DFT results

* B at a Σ3(110) twist GB in bcc Mo, most energetically favourable site, 1 impurity atom per 0.84 nm²: DFT (r2SCAN) shortest B-Mo distance from the solute 2.07 Å, q$_{Bader}$ of the B solute -1.11 e, V$_{Voronoi}$ of the B solute 9.7 Å³